With EAM (force field), we obtain for L10 NiFe (under uniaxial strain of +0.8% in the [001] direction) a lowest Γ-point phonon frequency excluding acoustic modes (imaginary reported as negative) of 196.2 1/cm.

With GGA-PBE, we obtain for L10-ordered MnGa (P = 3 GPa) a lowest Γ-point phonon frequency excluding acoustic modes (imaginary reported as negative) of 190.9 1/cm.

Calculations on LiRuZn2 in Fm-3m with GGA-PBEsol yield a lowest Γ-point phonon frequency excluding acoustic modes (imaginary reported as negative) of 181.5 1/cm.

Calculations on hexagonal-diamond germanium in P63/mmc ((0001) in-plane biaxial strain of +1.5%, no out-of-plane cell relaxation) with SevenNet-l3i5 (machine-learned potential) yield a lowest Γ-point phonon frequency excluding acoustic modes (imaginary reported as negative) of 67.11 1/cm.

With r2SCAN+D3(BJ), we obtain for trigonal tellurium in P3221 ((0001) in-plane biaxial strain of +1.6%, no out-of-plane cell relaxation) a lowest Γ-point phonon frequency excluding acoustic modes (imaginary reported as negative) of 84.64 1/cm.

With GGA-PBE, we obtain for Be1 Cd2 Se2 Te1 in P3m1 a lowest Γ-point phonon frequency excluding acoustic modes (imaginary reported as negative) of 30.91 1/cm.

With MACE-MPA-0 (machine-learned potential), we obtain for Mn1 O4 Sn1 in Cmmm a lowest Γ-point phonon frequency excluding acoustic modes (imaginary reported as negative) of 103.0 1/cm.

Calculations on Ca2VGeO6 in P4/mmm with CHGNet 0.3.0 (machine-learned potential) yield a lowest Γ-point phonon frequency excluding acoustic modes (imaginary reported as negative) of -53.78 1/cm.

With GGA-PBE, we obtain for wurtzite indium nitride in P63mc (under uniaxial strain of +3% in the [0001] direction) a lowest Γ-point phonon frequency excluding acoustic modes (imaginary reported as negative) of 83.17 1/cm.

Calculations on ordered In0.75Ga0.25Te0.75Se0.25 in Immm with PET-OMAD-S (machine-learned potential) yield a lowest Γ-point phonon frequency excluding acoustic modes (imaginary reported as negative) of -71.81 1/cm.

Calculations on ordered Mg0.5Zn0.5Se in P3m1 ((0001) plane strained biaxially by -0.8%) with PET-OMAD-S+D3(BJ) (machine-learned potential) yield a lowest Γ-point phonon frequency excluding acoustic modes (imaginary reported as negative) of 41.96 1/cm.

With GGA-PBEsol, we obtain for TiCrC2 in R-3m a lowest Γ-point phonon frequency excluding acoustic modes (imaginary reported as negative) of 177.7 1/cm.

With r²SCAN, we obtain for HfSi5N8 in R-3m (on the lattice of GeSi5N8) a lowest Γ-point phonon frequency excluding acoustic modes (imaginary reported as negative) of 110.6 1/cm, a mean high-frequency relative permittivity of 5.574 and a n_avg (long-wavelength limit, mean over directions) of 2.361.

Calculations on Ga2 N1 P1 in P3m1 with GGA-PBEsol yield a lowest Γ-point phonon frequency excluding acoustic modes (imaginary reported as negative) of 89.76 1/cm.

With GGA-PBE, we obtain for B2 Te5 in I4/m a lowest Γ-point phonon frequency excluding acoustic modes (imaginary reported as negative) of 77.76 1/cm.

Calculations on ordered Ge0.2Si0.8C in R3m with PET-OMat-S (machine-learned potential) yield a lowest Γ-point phonon frequency excluding acoustic modes (imaginary reported as negative) of 129.9 1/cm.

Calculations on cassiterite (tin dioxide) (under uniaxial strain of +1.5% in the [001] direction) with SevenNet-0 (machine-learned potential) yield a lowest Γ-point phonon frequency excluding acoustic modes (imaginary reported as negative) of 113.4 1/cm.

With GGA-PBEsol, we obtain for cubic cesium hexafluoroaluminate in Fm-3m (under uniaxial strain of +1% in the [111] direction) a lowest Γ-point phonon frequency excluding acoustic modes (imaginary reported as negative) of -47.84 1/cm, a mean high-frequency relative permittivity of 2.332, a n_avg (long-wavelength limit, mean over directions) of 1.527 and a signed birefringence (n_ε − n_ω) of -0.002.

Calculations on ordered Ge0.75Si0.25 in R3m ((0001) in-plane biaxial strain of -2.25%, no out-of-plane cell relaxation) with GFN1-xTB (tight binding) yield a lowest Γ-point phonon frequency excluding acoustic modes (imaginary reported as negative) of 51.63 1/cm.

Calculations on Au2 S3 Sn1 in Imm2 with PET-MAD-S 1.6 (machine-learned potential) yield a lowest Γ-point phonon frequency excluding acoustic modes (imaginary reported as negative) of 31.36 1/cm.

With PET-MAD-S 1.6 (machine-learned potential), we obtain for Ta2Nb3P5 in P-6m2 a lowest Γ-point phonon frequency excluding acoustic modes (imaginary reported as negative) of 78.64 1/cm.

Calculations on Sc3AlN4 in P-43m (+1.5% uniaxial strain along [110], other dimensions held) with GGA-PBEsol yield a lowest Γ-point phonon frequency excluding acoustic modes (imaginary reported as negative) of 221.2 1/cm.

With GGA-PBEsol, we obtain for zuktamrurite (iron diphosphide) ((001) plane strained biaxially by +3%) a lowest Γ-point phonon frequency excluding acoustic modes (imaginary reported as negative) of 200.2 1/cm.

With GGA-PBEsol, we obtain for NiCuAl2 in P4/mmm a lowest Γ-point phonon frequency excluding acoustic modes (imaginary reported as negative) of 89.23 1/cm.